When the (001) facet of tetragonal lanthanum orthotantalate (LaTaO4) (I41/a, No. 88) (5.7 Å film) is calculated with r2SCAN, the ionization potential (IP) is 6.9 eV.

When the (11-20) surface of InSnBr3 (R3c) (11.9 Å film) is calculated with PBEsol (remark: doubtful: the cells may differ in a second way, such as a distortion that only some of them made, so their differences needn't come from the stated change), the ionization potential (IP) is 5.8 eV.

We ran PBEsol on a Ge substitutional on As (Ge_As) in a sheet of AsP (12.5% Ge) and found that its ionization potential (IP) is 5.3 eV.

When the (110) surface of Cd2HgSSe2 (Cmc21) (12.8 Å film) is calculated with rev-vdW-DF2, the ionization potential (IP) is 5.8 eV.

When a nanosheet of hexagonal boron nitride (1 layer) is calculated with rev-vdW-DF2, the ionization potential (IP) is 6.0 eV.

We ran r2SCAN+rVV10 on a (010)-oriented monoclinic CuZnGaSe3 surface (Cm, No. 8) (5.9 Å film) and found that its ionization potential (IP) is 5.3 eV.

We ran PBEsol on a (001)-oriented orthorhombic LiCaAs surface (Pnma, No. 62) (15.7 Å film) and found that its ionization potential (IP) is 2.6 eV.

When a (100)-oriented monoclinic CaFeO2Cl surface (C2/m, No. 12) (9.4 Å film) is calculated with HSE03 (remark: not the ground state; doubtful: this k-mesh is coarse for a metal), the ionization potential (IP) is 6.7 eV.

When a (11-20)-oriented rhombohedral ordered Ga0.25Al0.75P0.25Sb0.75 surface (R3m, No. 160) (8.5 Å film) is calculated with HSE06, the ionization potential (IP) is 5.4 eV.

When a (010)-oriented orthorhombic Ga2AlPAs2 surface (Imm2, No. 44) (11.9 Å film) is calculated with PBEsol, the ionization potential (IP) is 5.2 eV.

When the (100) surface of InP (P42/mnm) (17.9 Å film) is calculated with HSE06, the ionization potential (IP) is 5.7 eV. When InP (F-43m) is measured, the ionisation energy is 5.65 eV ((100) face, cleaned and annealed surface, UV photoemission).

We ran PBEsol on the (11-20) facet of rhombohedral scandium sesquitelluride (Sc2Te3) (R-3, No. 148) (7.0 Å film) and found that its ionization potential (IP) is 5.5 eV.

When a (010)-oriented orthorhombic ErSeO3Cl surface (Pnma, No. 62) (3.5 Å film) is calculated with PBEsol, the ionization potential (IP) is 6.6 eV.

We ran r2SCAN on a (11-20)-oriented rhombohedral Pb2Cd2SnSe5 surface (R-3m, No. 166) (4.2 Å film) and found that its ionization potential (IP) is 5.2 eV.

When a nanosheet of monoclinic Pt3SeS5 (Cm, No. 8) (2 layers) is calculated with r2SCAN+D3(BJ) (remark: doubtful), the ionization potential (IP) is 5.6 eV.

When a (001)-oriented orthorhombic KCuS surface (Pnma, No. 62) (15.5 Å film) is calculated with HISS, the ionization potential (IP) is 4.9 eV.

We ran HSEsol on a (010)-oriented monoclinic CaH2PbO2Br2 surface (Cm, No. 8) (5.8 Å film) and found that its ionization potential (IP) is 7.1 eV.

When a neutral Hf-on-Ti antisite (Hf_Ti) in a sheet of Hf2TiSe6 (36-atom cell) is calculated with r2SCAN+D3(BJ)-ATM, the ionization potential (IP) is 5.7 eV.

When a (010)-oriented orthorhombic Pb2CdSeTe2 surface (Imm2, No. 44) (6.2 Å film) is calculated with HSE06, the ionization potential (IP) is 4.8 eV.

We ran r2SCAN on a (110) thin film of Cs2RbScF6 (about 13 Å thick (on the ordered crystal's own axes), with Br for the outermost F) and found that its ionization potential (IP) is 5.0 eV.

We ran r2SCAN on the (100) surface of Li2PtF6 (P42/mnm) (4.6 Å film) and found that its ionization potential (IP) is 8.6 eV.

When a (010)-oriented monoclinic Mg2ZnTe3 surface (Cc, No. 9) (20.1 Å film) is calculated with r2SCAN, the ionization potential (IP) is 5.9 eV.

We ran PBEsol on a (11-20)-oriented trigonal MnPbTeO6 surface (P312, No. 149) (10.2 Å film) (remark: not the ground state) and found that its ionization potential (IP) is 5.9 eV.

We ran N12-SX on the (001) facet of monoclinic cadmium metagermanate (CdGeO3) (C2/c, No. 15) (5.3 Å film) and found that its ionization potential (IP) is 7.1 eV.

When the (001) surface of In2S2Se (C2/c) (8.9 Å film) is calculated with LDA, the ionization potential (IP) is 6.4 eV.

When the (010) surface of Ga3Al2N2P3 (Cm) (7.1 Å film) is calculated with r2SCAN+D4, the ionization potential (IP) is 5.7 eV.

When a (001)-oriented orthorhombic MgPb2S3 surface (Immm, No. 71) (12.2 Å film) is calculated with LDA, the ionization potential (IP) is 4.9 eV.

When the (100) surface of Cs3AgF4 (Immm) (6.0 Å film) is calculated with HISS, the ionization potential (IP) is 4.6 eV.

When a (111) thin film of Cs2ThI6 (about 14 Å thick (on the ordered crystal's own axes)) is calculated with TASK, the ionization potential (IP) is 6.2 eV.

When the (100) facet of orthorhombic rubidium bisulfide (RbHS) (Cmcm, No. 63) (12.2 Å film) is calculated with r2SCAN, the ionization potential (IP) is 4.5 eV.

We ran HSE06 on the (11-20) surface of CaZnSbH (R-3m) (4.3 Å film) and found that its ionization potential (IP) is 5.2 eV.

We ran BLYP on a (110)-oriented tetragonal Sr4PbS5 surface (I4/m, No. 87) (13.3 Å film) and found that its ionization potential (IP) is 3.5 eV.